monoclinic Pt1 Se2 Te2 V1 (Cm, #8), all spins aligned parallel / r2SCAN+D3(BJ) / net magnetization: 0.17 μB per atom
In5P2N2Sb (C2) / MACE-MPA-0 (machine-learned potential) / K$_{0}$: 72 GPa
monoclinic AuI₃Zn (C2/m), on the lattice of InZnI3 / r2SCAN+rVV10 (remark: doubtful: a control may not isolate what it is meant to, or may not be quite as described) / median optical transition energy: 6.255 eV
tetragonal intermetallic YLuIn$_{2}$Al$_{4}$ (P4/mmm, #123) / DFT-PBEsol (remark: without LO-TO splitting) / maximum zone-center phonon frequency (no LO-TO splitting): 272 cm^-1
tetragonal intermetallic Lu$_{2}$WMo (P4mm, #99) / DFT (LDA) / density of states within about 0.2 eV of the Fermi energy: 0.821 states/eV per atom / average band velocity magnitude at E$_{F}$: 3.417 10⁵ m/s
monoclinic Bi2 O7 Si2 (C2/m, #12), (001) biaxial strain, ε = +1% / DD-r2SCANH / calculated VBM–CBM gap: 4.21 eV
tetragonal strontium scandium carbide Sr$_{4}$Sc$_{2}$C (I4$_{1}$/amd, #141) / DFT-PBEsol / mean atomic volume: 34.5 Å^3/atom
rhombohedral chromium mercury oxide CrHgO$_{2}$ (R$\bar{3}$m, #166) / DFT-PBEsol / net magnetization: 0.58 μB per atom
tetragonal thallium manganese chloride Tl$_{3}$MnCl$_{5}$ (I4/mcm, #140) / r2SCAN+rVV10 / enthalpy of formation: -1.38 eV atom⁻¹
trigonal Ga3 In5 S1 Se7 (P3m1, #156), (0001) biaxial strain, ε = +2.4% / HSE12s / calculated smallest valence-to-conduction band gap at the same k-point: 0.958 eV
trigonal scandium uranium cobalt germanide Sc$_{3}$UCo$_{6}$Ge$_{2}$ (P3m1, #156), (0001) biaxial strain, ε = +1% / SCAN+rVV10 / density of states within about 0.4 eV of the Fermi energy: 0.931 states/eV per atom
AuHg2AlS4 (I-42m) / mTASK / calculated smallest valence-to-conduction band gap at the same k-point: 0.978 eV
Ta4Os (I4/m) / DFT-PBEsol / lowest zone-center optical phonon frequency (negative if imaginary): 121.6 cm^-1
rock-salt CdS (Fm$\bar{3}$m, #225), under biaxial strain of +3.6% in the (111) plane, other dimensions fixed / TPSS / calculated smallest valence-to-conduction band gap at the same k-point: 1.219 eV; vs expt.: unstrained CdS (wurtzite, P63mc): band gap = 2.5 eV
CaZnBiSb (I4/mmm) / PET-OMat-S (machine-learned potential) / enthalpy of formation: -0.44 eV atom⁻¹
tetragonal intermetallic TaMnRu$_{6}$ (P4/mmm, #123) / MACE-MPA-0 (machine-learned potential) / mean atomic volume: 14.4 Å^3/atom
monoclinic Ba1 Ca2 Si4 Sr1 Zn4 (C2/m, #12) / DFT (LDA) / calculated VBM–CBM gap: 0.00 eV
tetragonal francium sodium lithium telluride Fr$_{2}$NaLiTe$_{2}$ (P$\bar{4}$m2, #115) / DFT-HSE06 / mean atomic volume: 39.4 Å^3/atom
tetragonal palladium nickel germanide PdNiGe$_{2}$ (P4mm, #99) / DFT (LDA) (remark: doubtful: it includes the strain energy of another functional's geometry) / enthalpy of formation: -0.32 eV atom⁻¹
MgHg3Se2Te2 (Cmm2) / DFT-PBEsol / optical reflectivity at a wavelength of 589 nm: 34.38 % / refractive index at 589 nm: 3.218 / refractive index at 193 nm: 1.663 / absorption index k at 193 nm: 2.163
double perovskite LiLa$_{2}$RuO$_{6}$, (001) biaxial strain, ε = -2.4% / DFT-PBEsol / net magnetization: 0.30 μB per atom
tetragonal As2 Ba2 F2 Ir1 Rh1 (P$\bar{4}$m2, #115) / DFT-r2SCAN / mean atomic volume: 20.4 Å^3/atom
tetragonal lanthanum cobalt germanide LaCoGe (P4/nmm, #129), ferromagnetic configuration / HISS / density of states within about 0.4 eV of the Fermi energy: 0.369 states/eV per atom / electron spin polarization in an energy window around E$_{F}$: 9.44 % / largest single-site spin moment (m$_{max}$): 1.859 Bohr magnetons
monoclinic Ag1 Cl2 F4 Fr1 Sn1 (C2, #5) / DFT-PBEsol (remark: doubtful) / hole effective mass (harmonic mean over directions): 5.834 m_e